Q: What does rev-vdW-DF2//r2SCAN+rVV10 give for the reaction H2(g) + Cl* → H* + HCl(g) (exchange with a surface group; the two bonds swap partners) at a surface Si atom on Cl-terminated Si(001)-(2×1) under +3.0% in-plane strain (surface supercell of 2.51 nm²) (remark: not checked against measurements)?
A: The adsorption energy before reaction (negative if bound) is -0.04 eV, the reaction energy ΔE, separated reactants → separated products is 0.79 eV, the reaction energy from separated reactants to adsorbed products, before desorption is 0.65 eV and the energy needed to release the adsorbed product into the gas phase is 0.14 eV.

Q: What does HSE06-D3(BJ)//r2SCAN+rVV10 with a CCSD(T) cluster correction give for the etch step (*O)2SiF2 + HCl(g) → (*O)SiClF2 + *OH (HCl breaking the Si-O back bond) on amorphous SiO2 with 4.1 F per nm² (at the Si that starts bonded to F at 1.56, F at 1.58, O at 1.60 and O at 1.61 Å, whose 1.61 Å bond breaks, 1.45 nm² cell) (remark: not checked against measurements; one patch of a glass that a learned potential made; one site of one small amorphous model; the surface is metastable, as it has a lower form)?
A: The reactant adsorption energy (negative if bound) is -0.29 eV and the ΔE_rxn from isolated reactants to product is 0.31 eV.

Task: estimate the HSE06-D3(BJ)//r2SCAN+rVV10 result for the reaction SiH3Cl(g) → SiH3* + Cl* (dissociative adsorption) at the two atoms of one dimer (bare Ge and bare Ge) on hydrogen-passivated (2×1) reconstruction of the germanium (001) surface, outside the reaction site (surface supercell of 2.56 nm²) (remark: not checked against measurements).
Answer: adsorption energy before reaction (negative if bound) -0.48 eV and energy of reaction, from isolated reactants to product -1.75 eV

Q: What does RPBE//r2SCAN+rVV10 give for the ligand transfer O* + MoF6 → O-MoF5* + F*, which hands F to a top Mo atom (originally bonded to 6 O) on pristine α-MoO₃(010) (cell area 1.29 nm²) (remark: not checked against measurements; the slab may be too thin)?
A: The adsorption energy before reaction (negative if bound) is 0.36 eV and the reaction energy referenced to the separated reactants is 1.56 eV.

Task: estimate the RPBE//r2SCAN+rVV10 result for the etch step COF2(g) → COF (on 1 Hf and 1 O) + F (on 2 Hf) (COF2 breaking its C-F bond) on bare amorphous HfO2 (1.19 nm² cell) (remark: not checked against measurements; one patch of a glass that a learned potential made).
Answer: adsorption energy before reaction (negative if bound) -0.08 eV and reaction energy referenced to the separated reactants -1.87 eV

Task: estimate the RPBE//r2SCAN+rVV10 result for the reaction SiH2Cl2(g) → SiH2Cl* + Cl* (dissociative adsorption; SiH2Cl goes to the Ge atom and Cl to the Si atom) at two bonded surface atoms (bare Si and bare Ge) on H/Si(110) surface, H-covered everywhere but the reaction site (surface supercell of 1.25 nm²) (remark: not checked against measurements).
Answer: adsorption energy before reaction (negative if bound) 0.26 eV and energy of reaction, from isolated reactants to product -0.98 eV

Q: What does HSE06-D3(BJ)//r2SCAN+rVV10 give for the ligand transfer F* + BCl3 → Cl* + BFCl2, which hands Cl to a top Zr atom (originally bonded to 5 F and 3 O; already with 2 Cl in place of as many F) on fluorinated monoclinic ZrO2(-111), with 18.0 F per nm² (1.33 nm² cell) (remark: not checked against measurements; the starting surface has a lower form; the surface is metastable, as it has a lower form)?
A: The adsorption energy before reaction (negative if bound) is -0.58 eV.

Task: estimate the RPBE//r2SCAN+rVV10 result for the etch step PF3(g) → F (on 1 Al) + PF2 (on 1 Al and 1 O) (PF3 breaking its P-F bond) on clean alpha-Al₂O₃ (0001) (in-plane cell area of 1.37 nm²) (remark: not checked against measurements).
Answer: reactant adsorption energy (negative if bound) -0.09 eV and ΔE_rxn from isolated reactants to product -1.26 eV

Task: estimate the r2SCAN+rVV10 result for the reaction AlCl3 → AlCl2* + Cl* (dissociative adsorption) on adsorbate-free Mo(110) (surface supercell of 1.12 nm²) (remark: not checked against measurements).
Answer: adsorption energy before reaction (negative if bound) -2.73 eV

Task: estimate the rev-vdW-DF2//r2SCAN+rVV10 result for the reaction AlCl3(g) + H* → AlCl2* + HCl(g) (exchange with a surface group; the molecule's Cl atom bonds to the surface group's H atom, and the rest of the molecule stays on the surface) at a surface Al atom on AlN (0001) face covered with adsorbed hydrogen (fractional H surface coverage 0.75, slab supercell with 1.00 nm² surface area per side) (remark: not checked against measurements).
Answer: adsorption energy before reaction (negative if bound) -2.79 eV, reaction energy ΔE, separated reactants → separated products -0.39 eV, reaction energy from separated reactants to adsorbed products, before desorption -0.69 eV and energy needed to release the adsorbed product into the gas phase 0.29 eV

Q: What does ωB97M-V//r2SCAN+rVV10 give for the reaction AsH3(g) + CH3* → AsH2* + CH4(g) (exchange with a surface group; the molecule's H atom bonds to the surface group's C atom, and the rest of the molecule stays on the surface) at a surface Ga atom on otherwise clean GaAs(111)A-2×2 (a neighbouring As bears H, 1.66 nm² cell) (remark: not checked against measurements)?
A: The adsorption energy before reaction (negative if bound) is -0.50 eV, the reaction energy ΔE, separated reactants → separated products is -0.90 eV, the reaction energy from separated reactants to adsorbed products, before desorption is -1.10 eV and the energy needed to release the adsorbed product into the gas phase is 0.20 eV.

Task: estimate the r2SCAN+rVV10 result for the etch step (*N)SiF3 + H2O(g) → *NH + SiF3(OH)(g) (H2O breaking the last Si-N back bond; once the site has reacted with 2 HF) on OH/NH-terminated β-Si₃N₄(0001) (6.0 OH/nm², 6.0 NH/nm²) (in-plane cell area of 1.50 nm²) (remark: not checked against measurements; the surface is metastable, as it has a lower form).
Answer: reactant adsorption energy (negative if bound) -0.63 eV, overall reaction energy (isolated reactants to isolated products) -0.37 eV, reaction energy from separated reactants to adsorbed products -1.15 eV and energy required to desorb the volatile reaction product 0.78 eV